Formula & Method & Remark & Segregation energy from the same defect in bulk NiSi (negative if bound) [eV] \\
\hline
diffusion of the pair of substitutional Mo and a vacancy on Si sites along the (110) twin boundary in MnP-type NiSi & DFT (r2SCAN) & not checked against measurements & -1.92 \\